Computed values

[r2SCAN+U and HSE06] rhodonite (manganese metasilicate) (P-1): highest polar longitudinal frequency = 1152 cm-1
[r2SCAN and r2SCAN+rVV10] α-cadmium indium selenide: highest polar longitudinal frequency = 237 cm-1
[r2SCAN] Ba2CaC6O6N6 (R-3): highest polar longitudinal frequency = 1579 cm-1
[r2SCAN] andalusite-type Al2GeO5 (remark: has imaginary modes): highest polar longitudinal frequency = 937 cm-1
[r2SCAN] In6TeO12 (R-3): highest polar longitudinal frequency = 699 cm-1
[r2SCAN and r2SCAN+rVV10] K3WO(SH)S3 (Pmn21): highest polar longitudinal frequency = 2634 cm-1
[r2SCAN+U and HSE06] Sr7Mn4O12 (P21/c): highest polar longitudinal frequency = 702 cm-1
[r2SCAN] laurionite-type strontium hydroxide iodide: highest polar longitudinal frequency = 3773 cm-1